Computed values

When a neutral hafnium vacancy defect in ordered Hf0.5Ti0.5O2 in P21 (supercell size: 24 atoms) is calculated with DFT-PBEsol (remark: doubtful: the run may have ended in a false, metastable or unconverged electronic or spin state), the M_tot per cell is 0.001 Bohr magnetons and the largest single-site spin moment (m_max) is 0.000 Bohr magnetons.